DFT results

* free-standing (001) slab of monoclinic (P21/c) ZrO2 with 6 cation layers, 2×1 cell, bare faces, 1 strontium in place of zirconium and 1 oxygen vacancy per 54 Å² cell, dopants in the first cation layer from the surface: one-shot HSE06 on r²SCAN+rVV10 orbitals and geometries (remark: not checked against measurements) dopant formation energy with rock-salt SrO as source and monoclinic ZrO2 as sink -0.953 eV per Sr